DFT results

compound; symmetry; theory; remark; formation energy [eV per atom]
LiNbO3-type ZnSnO3; -; PBE; doubtful: it includes the strain energy of another functional's geometry; -1.5
LiLaW2Se8; I-4; PBEsol; -; -0.5
CuAl2-type In2Cu; I4/mcm; PBEsol; -; 0.0
LaCd2Ge2; P-3m1; PET-OMat-S (machine-learned potential); -; -0.4